DFT results

[DFT (r2SCAN)] orthorhombic B2GdH4Nb2 (Cmmm, orthorhombic): largest atomic magnetic moment = 6.89 μ_B, magnetisation μ_0M = 0.00 T, magnitude of the spin polarization at the Fermi level = 0.0 %, energy gain of the FM state over the most stable alternative spin configuration = -5.5 meV per magnetic atom
[DFT (r2SCAN)] Eu3B2N4 (Immm): largest atomic magnetic moment = 6.72 μ_B, magnetisation μ_0M = 1.84 T, magnitude of the spin polarization at the Fermi level = 94 %, energy gain of the FM state over the most stable alternative spin configuration = 15 meV per magnetic atom
[DFT (r2SCAN)] hexagonal AgCuO2 (P63/mmc, hexagonal): largest atomic magnetic moment = 0.98 μ_B, magnetisation μ_0M = 0.00 T, energy gain of the FM state over the most stable alternative spin configuration = -9 meV per magnetic atom
[r2SCAN+U] monoclinic F6Fe2Na (C2, monoclinic): largest atomic magnetic moment = 4.07 μ_B, magnetisation μ_0M = 0.11 T, energy gain of the FM state over the most stable alternative spin configuration = -53.1 meV per magnetic atom
[DFT (r2SCAN)] CaMgNi4 (F-43m): largest atomic magnetic moment = 0.39 μ_B, magnetisation μ_0M = 0.19 T, magnitude of the spin polarization at the Fermi level = 46 %, energy gain of the FM state over the most stable alternative spin configuration = 9 meV per magnetic atom
[DFT (r2SCAN)] tetragonal Cr2MnO6 (P42/mnm, tetragonal): largest atomic magnetic moment = 2.56 μ_B, magnetisation μ_0M = 0.97 T, magnitude of the spin polarization at the Fermi level = 100 %, energy gain of the FM state over the most stable alternative spin configuration = 15 meV per magnetic atom
[DFT (r2SCAN)] CsTiO2 (Fd-3m): largest atomic magnetic moment = 0.61 μ_B, magnetisation μ_0M = 0.14 T, magnitude of the spin polarization at the Fermi level = 91 %, energy gain of the FM state over the most stable alternative spin configuration = 45 meV per magnetic atom
[DFT (r2SCAN)] NaFeIO6 (P312) (remark: the magnetic order is undecided): largest atomic magnetic moment = 1.66 μ_B, magnetisation μ_0M = 0.21 T, energy gain of the FM state over the most stable alternative spin configuration = 0.0 meV per magnetic atom
[r2SCAN+U+rVV10] rhombohedral Cl3Mn (R-3, rhombohedral): largest atomic magnetic moment = 4.22 μ_B, magnetisation μ_0M = 0.54 T, magnitude of the spin polarization at the Fermi level = 100 %, energy gain of the FM state over the most stable alternative spin configuration = 42 meV per magnetic atom
[r2SCAN+U] rhombohedral F18Na3Ni4 (R3, rhombohedral) (remark: the magnetic order is undecided): largest atomic magnetic moment = 2.20 μ_B, magnetisation μ_0M = 0.11 T, energy gain of the FM state over the most stable alternative spin configuration = 0.0 meV per magnetic atom
[DFT (PBE)] cubic CaMn4O12Pd3 (Im-3, cubic): largest atomic magnetic moment = 2.33 μ_B, magnetisation μ_0M = 0.00 T, energy gain of the FM state over the most stable alternative spin configuration = -67.9 meV per magnetic atom
[r2SCAN+U] BaCaCo4O7 (P1): largest atomic magnetic moment = 2.75 μ_B, magnetisation μ_0M = 0.00 T, energy gain of the FM state over the most stable alternative spin configuration = -79 meV per magnetic atom